DFT results

## rock-salt InSe, +0.75% isotropic strain within the (001) plane
optB88-vdW results
lowest optical phonon at the zone centre (negative if imaginary): 83.79 cm⁻¹

## ordered Cs0.25K0.25Rb0.5LiTe (space group I4mm, no. 107)
DFT (PBEsol) results
lowest optical phonon at the zone centre (negative if imaginary): 53.33 cm⁻¹
mean electronic relative permittivity: 4.670
long-wavelength refractive index (mean over directions): 2.161
birefringence (extraordinary less ordinary index): -0.088

## Ba2 Mg1 Sr1 (space group F-43m, no. 216)
LAK results
volume: 48 Å³ per atom

## ordered InSbS1.5Se1.5 (space group R3m, no. 160)
HSE06+D3(BJ) results
theoretical band gap: 1.2 eV